Calculated properties

crystal; symmetry; case; functional; remark; magnetic moment [μB per atom]
CuCoTi2; #99; -; DFT (r2SCAN); -; 0.27
TiRbSe2 (001); #15; t_film = 11.0 Å; HSE03; -; 0.25
NiCo5Ru (11-20); #160; t_film = 6.3 Å; DFT-PBEsol; -; 1.31
NaFeF3; Pnma; (100) surface, 5.7 Å film; HISS; -; 0.80
Mn2HfP2 (100); #139; t_film = 5.7 Å; DFT-PBEsol; -; 0.38
CuNiF6; #148; -; vdW-DF-cx; -; 0.00
Sn4Co3Fe; #229; -; WC; -; 0.37
Er2Mg (001); #139; t_film = 6.6 Å; DFT-PBEsol; -; 1.52
RhMnHf2 (110); #225; t_film = 9.0 Å; EV93; -; 0.30
Ni3PtFe3Mn (010); #44; t_film = 9.0 Å; DFT (r2SCAN); -; 1.97
NdTeCl (001); #129; t_film = 8.0 Å; hybrid DFT (HSE06); -; 1.00
Al3AgMn2 (110); #123; t_film = 7.8 Å; DFT-PBEsol; -; 0.87
Co2HfSc (110); #123; t_film = 8.8 Å; DFT-PBEsol; -; 0.02
Ni7Co2 (11-20); #162; t_film = 6.4 Å; HSE12; doubtful: the run may have ended in a false, metastable or unconverged electronic or spin state; 1.12
AlPtCoIr; #99; -; HISS; -; 0.64
VNiO4; #12; -; DFT-PBEsol; -; 0.09
Cu2MnMgS4 (100); #121; t_film = 13.3 Å; DFT (r2SCAN); -; 0.47
Al4Ir2Mn; -; slab model of the (0001) surface, ~13 Å thick, indexed on the ordered crystal's axes, outermost Al replaced by In; r2SCAN+SOC; -; 0.47
Rh2SrO6; #162; -; hybrid DFT (HSE06); -; 0.44
FeMnGe (010); #59; t_film = 7.5 Å; DFT-PBEsol; -; 1.69
WCo; R-3m; -; PBEsol+SOC; -; 0.30
NbRuCo; P63/mmc; (10-10) surface, 14.5 Å film; DFT (r2SCAN); doubtful; 0.04
ZnCo2Y3; #123; -; DFT (LDA); -; 0.06
Ni12Co2TiZr; #139; -; BEEF-vdW; -; 0.44
Ga4CoRu2Sc (11-20); #166; t_film = 4.2 Å; r2SCAN+rVV10; -; 0.23
V2TiSe6; #12; -; HSE06+D3(BJ); doubtful: the cells may be in different spin or electronic states, so their differences needn't come from the stated change; 0.26
Ni2Pt (010); #63; t_film = 11.0 Å; optB88-vdW; -; 0.61
TiVO4; P21/m; (001) surface, 17.9 Å film; LDA+U; -; 0.17
FeIn2S4; I-42m; -; DFT (r2SCAN); -; 0.57
Mn4SiGe3; #146; -; DFT-PBEsol; -; 0.51
Ga2ZnMn5 (100); #139; t_film = 9.4 Å; DFT-PBEsol; doubtful; 0.89
URhIn; P-62m; (10-10) surface, 6.2 Å film; PBEsol+SOC; doubtful: differences from other cells or methods may come from unequal k-meshes, smearings or other settings; 0.61